First-principles data

crystal & space group & case & theory & mean outward displacement of first-shell atoms from the defect site [Å] & greatest distance moved by any host atom [Å] \\
\hline
orthorhombic Ga$_6$P$_2$As$_3$Sb & No. 25 & neutral missing Ga atom (site 3 of 4), calculated in a cell of 24 atoms & r2SCAN & -0.141 & 0.235 \\